Computed values

Formula  Symmetry  System  Functional  Result
GdCu6O8Cl  Fm-3m  -  DFT (r2SCAN)  theoretical specific capacity for lithium insertion 38 mAh/g; average Li intercalation voltage 2.49 V
FeCrVO7  P-1  -  r2SCAN+U  theoretical specific capacity for lithium insertion 97 mAh/g; average Li intercalation voltage 3.29 V
β-Cu2P2O7  C2/m  -  DFT (r2SCAN)  theoretical specific capacity for lithium insertion 87 mAh/g; average Li intercalation voltage 2.78 V
MgFeF6  C2  -  r2SCAN+U  theoretical specific capacity for lithium insertion 133 mAh/g; average Li intercalation voltage 6.67 V
SrMn(PO4)2  C2/c  -  r2SCAN+U  theoretical specific capacity for lithium insertion 79 mAh/g; average Li intercalation voltage 3.54 V
Y2CrVO8  F222  -  derived from the filling of voids (a learned potential's choice of filling)  theoretical specific capacity for lithium insertion 64 mAh/g
zircon-type SmCrO4  -  -  r2SCAN+U  theoretical specific capacity for lithium insertion 98 mAh/g; average Li intercalation voltage 2.49 V
Cr8O21  P1  element: Li  derived from the filling of voids (a learned potential's choice of filling)  theoretical specific capacity for lithium insertion 35 mAh/g